DFT results

tetragonal AuAgBeGeS4 (space group I-4, tetragonal) by hybrid DFT (HSE06) -> density 5.436 g/cm³, mean distance to the nearest neighbour 2.252 Å, lattice constant a 5.078 Å, lattice constant c 12.19 Å, mean distance from the Au site to its 4 nearest neighbours 2.523 Å
TaZn3 (space group P4/mmm) by r2SCAN+SOC (remark: doubtful) -> mean Fermi velocity 6.469 10⁵ m/s
tetragonal PdCoZr4 (space group P4/mmm, tetragonal), lattice parameters set to Ti4CoPd values by DFT (PBEsol) -> lowest optical phonon at the zone centre (negative if imaginary) 98.72 cm⁻¹
ZrCuSn (space group P-6m2) by DFT (r2SCAN) (remark: doubtful) -> phonon-limited resistivity at 300 K 132.5 μΩ cm
orthorhombic ordered Mg0.2Zn0.8S0.8Se0.2 (space group Imm2, orthorhombic) by optPBE-vdW -> formation energy -1.02 eV per atom
LaPtGe2Al (space group I4mm) by AM05 -> volume 19.7 Å³ per atom
A15 V3Pd (space group Pm-3n) by LAK -> density of states within about 0.2 eV of the Fermi level 1.435 states/eV per atom
Ca4N2HI (space group R-3m) by PBEsol+D3 -> volume 18.3 Å³ per atom
monoclinic ordered Cs0.5K0.5AgO2 (space group C2, monoclinic), biaxial ε∥ = -1%, (001) plane by DFT (r2SCAN) -> computed smallest direct gap 1.777 eV
trigonal Al8LaZn3 (space group P3m1, trigonal), lattice parameters set to Mg3LaAl8 values by r2SCAN+SOC -> density of states within about 0.4 eV of the Fermi level 0.429 states/eV per atom
tetragonal PtTi2 (space group I4/mmm, tetragonal) by MS2 -> density of states within about 0.2 eV of the Fermi level 0.555 states/eV per atom, mean Fermi velocity 5.113 10⁵ m/s
orthorhombic ordered Cs0.5Rb0.5Te (space group Pmc2_1, orthorhombic), biaxial ε∥ = +1%, (001) plane by DFT (r2SCAN) -> volume 44.0 Å³ per atom
MgY2F8 (space group C2/m), +3% uniaxial strain along [010] by r2SCAN+D3(BJ)-ATM -> static dielectric constant 8.6
trigonal Mn3Cd3Se4Te2 (space group P3m1, trigonal), lattice parameters set to Mg3Mn3Se4Te2 values by r2SCAN+rVV10 -> computed band gap 0.18 eV
In2Ga2SbAs3 (space group P3m1) by DFT (r2SCAN) -> density of states within about 0.2 eV of the Fermi level 0.020 states/eV per atom
Mg4CdZnO6 (space group P-3m1) by DFT (PBEsol) -> static dielectric constant 14.1